Computed values

With r2SCAN meta-GGA, we obtain for a Ga atom (bonded to 4 O; 3.53 Å from the defect) at an O vacancy holding one H (charge +1; as H on metal; the missing O was bonded to 2 In and 1 Ga; nearest metals Ga at 1.8 Å, In at 2.3 Å, In at 2.7 Å, Zn at 3.2 Å and In at 3.5 Å) in amorphous InGaZnO4 of low density (4.75 g/cm³) (remark: not checked against measurements; a learned potential made the glass; without the cell's charged background, about 0.2 eV higher per unit of positive charge; with the core hole its sign may differ) an initial-state Ga 1s binding energy relative to the average for gallium in the defect-free film of -0.07 eV and a ΔEB(Ga 1s, initial state) with respect to the same site in the defect-free cell of 0.16 eV.